With r²SCAN+rVV10, we obtain for ThCuKSe2S [Cmcm] an electron band mass of 0.86 m_e.
Calculations on GaScZnO4 [Imma] with DFT-r2SCAN yield an Eg (r2SCAN, no SOC) of 3.35 eV.
With r²SCAN+rVV10, we obtain for SnIn4BiSe8 [R3m] a calculated VBM–CBM gap of 0.00 eV.
With DFT-HSE06, we obtain for MgY6Si2S14 [P3] a calculated VBM–CBM gap of 3.09 eV. In experiments on MgY6Si2S14 (hexagonal, P63), the band gap is 2.26 eV.
With DFT-r2SCAN, we obtain for Zn2Au2CuZr [P-3m1] an average Bader charge of Zr of 1.76 e, an average Bader charge of Cu of -0.03 e, an average Bader charge of Au of -1.21 e and an average Bader charge of Zn of 0.34 e.
With r²SCAN+U+rVV10, we obtain for CuTa2F12 [P-1] a site-projected magnetic moment of Cu of 0.83 μ_B.
Calculations on Pt2Mg8Ge [Immm] with DFT-r2SCAN yield an average Bader charge of Mg of 1.50 e, an average Bader charge of Pt of -4.45 e and an average Bader charge of Ge of -3.07 e.
With DFT-r2SCAN, we obtain for CoFeHfSc [P4mm] an absolute value of the nuclear quadrupole coupling constant of cobalt of 16.2 MHz and a highest Co NQR frequency of 3.47 MHz.
With DFT-r2SCAN, we obtain for ordered Mg0.5Zn0.5Cu2 [F-43m] a copper 3d occupation number per atom of 9.8, a normalized first moment of the occupied Cu 3d projected density of states about EF of -3.19 eV, a zinc 3d occupation number per atom of 10 and a normalized first moment of the occupied Zn 3d projected density of states about EF of -7.50 eV.
With DFT-r2SCAN, we obtain for CaSc4Ni5 [P4/mmm] a R(450 nm) of 38 %, a R(550 nm) of 36 %, a R(633 nm) of 47 % and a R(650 nm) of 50 %.
With r²SCAN+U+rVV10, we obtain for MnBiRbCl6 [P-31c] an electron band mass of 1.60 m_e.
Calculations on Sc3P2Te [P-3m1] with DFT-r2SCAN yield an average volume of scandium atoms by Bader partitioning of 11.1 Å^3, an average volume of phosphorus atoms by Bader partitioning of 28.1 Å^3 and an average volume of tellurium atoms by Bader partitioning of 35.4 Å^3.
Calculations on BiGa2Pd8 [C2/m] with DFT-r2SCAN yield a Fermi-level density of states of 0.42 per eV per atom.
Calculations on MnZr6S2 [P-62m] with DFT-r2SCAN yield a Fermi-level density of states of 0.70 per eV per atom.
Calculations on LaMg6Ag2 [P4/mmm] with DFT-r2SCAN yield a bare conduction-electron plasma energy Ep of 5.58 eV, a minimum principal-axis bare plasma energy ħω_p,min of 4.32 eV, an energy of the lowest-lying plasmon of 10.51 eV, a plasmonic FOM (−Re ε/Im ε) at 633 nm of 0.92, a solar absorptance at zero transmittance of 22 % and a T_vis of a 10 nm film of 22 %.
Calculations on GaZn2Sr4Si5 [P-6m2] with DFT-r2SCAN yield an average volume of strontium atoms by Bader partitioning of 19.8 Å^3, an average volume of zinc atoms by Bader partitioning of 21.0 Å^3, an average volume of gallium atoms by Bader partitioning of 24.3 Å^3 and an average volume of silicon atoms by Bader partitioning of 27.6 Å^3.
Calculations on TlNa [P6_3/mmc] with DFT-r2SCAN yield a PDOS(EF) of thallium 6s orbitals per eV per atom of Tl of 0.036 and a PDOS(EF) of thallium 6p orbitals per eV per atom of Tl of 0.27.
Calculations on Np3BiK4O12 [C2/m] with DFT-r2SCAN yield an electron effective mass at 2° from the c axis of 2.8 m_e, an electron effective mass along the b axis of 11 m_e and a conduction-band effective mass 2° off the bc-plane normal of 11 m_e.
With r²SCAN+rVV10, we obtain for PbInClF2 [P21/m] an effective mass of holes in the a direction of 0.78 m_e, a hole effective mass along the b axis of 2.5 m_e and a hole effective mass perpendicular to the ab plane of 25 m_e.
Calculations on Rh3Sc2Si5 [C2/c] with DFT-r2SCAN yield a zz component of the Sc electric-field-gradient tensor in its principal axis system of -1.14 ×10²¹ V/m², a Sc-site field-gradient asymmetry parameter of 0.28, an absolute value of the nuclear quadrupole coupling constant of scandium of 6.05 MHz and a highest Sc NQR frequency of 1.29 MHz.
Calculations on the 119Sn Mössbauer spectrum of SrPdPtSn2 [P4/nmm] with DFT-r2SCAN yield a mean IS (vs. CaSnO3 or SnO2) of 1.80 mm/s.
Calculations on Al2RhMn [P4/mmm] with DFT-r2SCAN yield a ΔEf of -0.71 eV atom⁻¹.
Calculations on Mg8Sr3Na [R3m] with DFT-r2SCAN yield a PDOS(EF) of strontium 4d orbitals per eV per atom of Sr of 1.06.
With DFT-r2SCAN, we obtain for MgBF5 [C2/c] an elastic shear modulus of 24.8 GPa, an elastic modulus (E) of 59.6 GPa, a Poisson ratio of 0.20, a mass density of 2.66 g cm⁻³, a bulk modulus of 24.7 GPa and a universal anisotropy index A^U of 2.9.